Computed values

As measured, ZnS (zincblende, F-43m) has an electron affinity of 3.9 eV. We ran GGA-PBE on the (10-10) facet of 4H-ZnS (13.3 Å thick film) and found that its CBM depth below vacuum is 4.00 eV.
When the (11-20) facet of trigonal Cd2AsCl (space group P3m1) (4.5 Å thick film) is calculated with GGA-PBE, the computed lowest direct bandgap is 2.037 eV.
When the (10-10) facet of hexagonal TaN (space group P63/mmc) (5.1 Å thick film) is calculated with AM05, the electronic DOS in a window of about ±0.2 eV centered on the Fermi energy is 0.530 states/eV per atom.
We ran optB86b-vdW on GeSi4C (space group P3m1) and found that its electronic DOS in a window of about ±0.4 eV centered on the Fermi energy is 0.124 states/eV per atom.
We ran GGA-PBEsol on a neutral Li interstitial in Sc3InN4 (space group R-3m) (32-atom cell) and found that its computed widest band gap in the vicinity of the Fermi level is 0.495 eV and its computed energy separation between the highest filled and lowest empty states is 0.000 eV.
When Al2O3 (α, R-3c) is measured, the band gap is 8.8 eV (300 K). We ran HSE06@PBE on Al2O3 (space group R3m) and found that its computed electronic band gap is 6.07 eV.
When a neutral missing O atom in cubic Mg2SiO4 (space group Fd-3m) (56-atom supercell, referenced to the pure elements) is calculated with r²SCAN+D3(BJ), the defect formation energy is 6.98 eV.
When a (11-20) film of ordered Mg0.5Zn0.5Se (~8 Å slab cut parallel to {110} of the cubic parent structure, with Te occupying the outermost Se sites) is calculated with HSE06+D3(BJ)-ATM, the E_vac − E_VBM is 6.39 eV.